Calculated properties

compound; case; theory; remark; result
α-cristobalite SiO2(101) with 4.9 single silanols per nm²; "reaction O-HfCl3* + H2O + H2O → O-HfCl2(OH)* + HCl + H2O (co-reactant's ligand exchange; following O-H* + HfCl4 → O-HfCl3* + HCl; the grafted Hf is bonded to one O and one OH of the surface), 1.63 nm² cell"; r²SCAN+rVV10; -; "zero-point correction to the co-adsorption energy of both molecules before reaction 0.24 eV; zero-point correction to the reaction energy (from the separated reactants to the separated products) -0.06 eV"
slab of AlN(0001) with H2O on one quarter of the topmost Al atoms and OH on all the others; etch step *Al + *OH + HF(g) + HF(g) → *Al-F + HF(g) + H2O(g) (HF turning OH into H2O, with a second HF as the proton's relay), 1.00 nm² cell; r²SCAN+rVV10; "other bonds change too; the polar slab has an unscreened field; the surface is metastable, as it has a lower form"; "zero-point correction to the co-adsorption energy of both molecules before reaction 0.15 eV; zero-point correction to the reaction energy (from the separated reactants to the separated products) 0.00 eV"
silicon (100)-(2×1) with a single hydrogen on each dimer atom; etch step (*Si)2(*SiH)SiH + H2O(g) + NH3(g) → (*Si)2(*SiH)Si(OH) + H2(g) + NH3(g) (H2O replacing H, with NH3 as the proton's relay), 1.18 nm² cell; r²SCAN+rVV10; -; "zero-point correction to the co-adsorption energy of both molecules before reaction 0.15 eV; zero-point correction to the reaction energy (from the separated reactants to the separated products) -0.14 eV"
amorphous Si3N4 with 4.3 NH2 and 4.3 NH per nm²; etch step (*N)3Si(NH2) + HF(g) + HF(g) → (*N)2SiF(NH2) + *NH + HF(g) (HF breaking the Si-N back bond, with a second HF as the proton's relay), at a site where one Si atom starts bonded to N at 1.73, N at 1.73, N at 1.79, N at 1.79 Å, 1.16 nm² cell; r²SCAN+rVV10; "one patch of a glass that a learned potential made; one site of one small amorphous model; the surface is metastable, as it has a lower form"; zero-point correction to the co-adsorption energy of both molecules before reaction 0.17 eV